Within ωB97M-V//ωB97X-D3(BJ), gaseous AlMe2(NMe3) (name: dimethyl(trimethylamine)aluminium) is found to have an Al 3p component of the MO emptied upon vertical ionization of 51 %, an Al 3s component of the MO emptied upon vertical ionization of 22 %, a C 2p component of the MO emptied upon vertical ionization of 9 %, a H 1s component of the MO emptied upon vertical ionization of 6 %, a fraction of the vertically ionized orbital outside the occupied free-atom shells of 8 % and an RMS radius of the orbital vacated by vertical ionization of 1.9 angstrom.
Within ωB97M-V//ωB97X-D3(BJ), gaseous AlMePh (name: methyl(phenyl)aluminium) is found to have an Al 3p component of the MO emptied upon vertical ionization of 42 %, an Al 3s component of the MO emptied upon vertical ionization of 28 %, a C 2p component of the MO emptied upon vertical ionization of 14 %, a C 2s component of the MO emptied upon vertical ionization of 4 %, a fraction of the vertically ionized orbital outside the occupied free-atom shells of 7 % and an RMS radius of the orbital vacated by vertical ionization of 1.9 angstrom.
Within ωB97M-V//ωB97X-D3(BJ), gaseous AlHCl (name: chlorohydridoaluminium) is found to have an Al 3p component of the MO emptied upon vertical ionization of 34 %, an Al 3s component of the MO emptied upon vertical ionization of 34 %, a H 1s component of the MO emptied upon vertical ionization of 14 %, a Cl 3p component of the MO emptied upon vertical ionization of 11 %, a fraction of the vertically ionized orbital outside the occupied free-atom shells of 7 % and an RMS radius of the orbital vacated by vertical ionization of 1.8 angstrom.
Within ωB97M-V//ωB97X-D3(BJ), gaseous AlH(SH) (name: hydrido(sulfanyl)aluminium) is found to have an Al 3p component of the MO emptied upon vertical ionization of 39 %, an Al 3s component of the MO emptied upon vertical ionization of 31 %, a S 3p component of the MO emptied upon vertical ionization of 13 %, a H 1s component of the MO emptied upon vertical ionization of 10 %, a fraction of the vertically ionized orbital outside the occupied free-atom shells of 7 % and an RMS radius of the orbital vacated by vertical ionization of 1.9 angstrom.
Within ωB97M-V//ωB97X-D3(BJ), gaseous AlMe(NH2) (name: amido(methyl)aluminium) is found to have an Al 3p component of the MO emptied upon vertical ionization of 36 %, an Al 3s component of the MO emptied upon vertical ionization of 35 %, a C 2p component of the MO emptied upon vertical ionization of 10 %, a H 1s component of the MO emptied upon vertical ionization of 5 %, a fraction of the vertically ionized orbital outside the occupied free-atom shells of 7 % and an RMS radius of the orbital vacated by vertical ionization of 1.8 angstrom.
gaseous AlMe(dmae) (name: (2-dimethylaminoethoxo)(methyl)aluminium) was studied in ωB97M-V//ωB97X-D3(BJ), where its Al 3p component of the MO emptied upon vertical ionization equals 42 %, its Al 3s component of the MO emptied upon vertical ionization equals 28 %, its C 2p component of the MO emptied upon vertical ionization equals 10 %, its O 2p component of the MO emptied upon vertical ionization equals 5 %, its fraction of the vertically ionized orbital outside the occupied free-atom shells equals 6 % and its RMS radius of the orbital vacated by vertical ionization equals 1.9 angstrom.
Within ωB97M-V//ωB97X-D3(BJ), gaseous AlMe(nBu) (name: butyl(methyl)aluminium) is found to have an Al 3p component of the MO emptied upon vertical ionization of 45 %, an Al 3s component of the MO emptied upon vertical ionization of 25 %, a C 2p component of the MO emptied upon vertical ionization of 15 %, a H 1s component of the MO emptied upon vertical ionization of 4 %, a C 2s component of the MO emptied upon vertical ionization of 4 % and a fraction of the vertically ionized orbital outside the occupied free-atom shells of 6 %.
Within ωB97M-V//ωB97X-D3(BJ), gaseous Al(NEtMe2) (name: (ethyldimethylamine)aluminium) is found to have an Al 3p component of the MO emptied upon vertical ionization of 93 %, a fraction of the vertically ionized orbital outside the occupied free-atom shells of 4 % and an RMS radius of the orbital vacated by vertical ionization of 2.2 angstrom.
Within ωB97M-V//ωB97X-D3(BJ), gaseous Al(SiH3)2 (name: bis(silyl)aluminium) is found to have an Al 3p component of the MO emptied upon vertical ionization of 50 %, an Al 3s component of the MO emptied upon vertical ionization of 18 %, a Si 3p component of the MO emptied upon vertical ionization of 13 %, a H 1s component of the MO emptied upon vertical ionization of 9 %, a fraction of the vertically ionized orbital outside the occupied free-atom shells of 9 % and an RMS radius of the orbital vacated by vertical ionization of 2.1 angstrom.
Within ωB97M-V//ωB97X-D3(BJ), gaseous AlH(SMe) (name: hydrido(methanethiolato)aluminium) is found to have an Al 3p component of the MO emptied upon vertical ionization of 40 %, an Al 3s component of the MO emptied upon vertical ionization of 29 %, a S 3p component of the MO emptied upon vertical ionization of 15 %, a H 1s component of the MO emptied upon vertical ionization of 9 %, a fraction of the vertically ionized orbital outside the occupied free-atom shells of 8 % and an RMS radius of the orbital vacated by vertical ionization of 1.9 angstrom.
gaseous AlH(OtBu) (name: (tert-butoxo)hydridoaluminium) was studied in ωB97M-V//ωB97X-D3(BJ), where its Al 3p component of the MO emptied upon vertical ionization equals 34 %, its Al 3s component of the MO emptied upon vertical ionization equals 33 %, its H 1s component of the MO emptied upon vertical ionization equals 14 %, its O 2p component of the MO emptied upon vertical ionization equals 10 %, its fraction of the vertically ionized orbital outside the occupied free-atom shells equals 7 % and its RMS radius of the orbital vacated by vertical ionization equals 1.8 angstrom.